Computed values

PET-OMat-S (machine-learned potential) run on Ti2Fe4SnC [P4/mmm], -1.2% biaxial strain in the (100) plane finished: V/N = 11.7 Å3/atom
r²SCAN run on MgCr₂O₄ [I4₁/amd], (001) plane strained biaxially by +3% finished: me* = 0.92 m0
PET-OMat-S (machine-learned potential) run on SrAuAs [P6₃/mmc] finished: V/N = 25.5 Å3/atom
PBEsol run on ordered Ge₀.₅Si₀.₅O₂ [C2], ε_[001] = -1%, uniaxial finished: V/N = 15.7 Å3/atom